vanadium titanium rhenium sulfide (V2TiReS8) [Amm2, no. 38]
functional: rVV10
DOS near EF (about ±0.4 eV): 0.546 states/eV per atom
relative energy vs. the Pmm2 ordering with 57% heteroatomic pairs: 5.190 meV per atom

intermetallic Fe3Au8 [C2/m, no. 12], no spin
functional: rVV10
DOS near EF (about ±0.4 eV): 1.705 states/eV per atom

intermetallic Pd4NiAuIn6 [I4/mmm, no. 139]
functional: AM05
DOS near EF (about ±0.4 eV): 0.330 states/eV per atom

calcium gold zinc antimonide (Ca3Au2Zn2Sb4) [P-3m1, no. 164], -1.2% biaxial strain in the (0001) plane
functional: optB88-vdW
DOS near EF (about ±0.4 eV): 0.153 states/eV per atom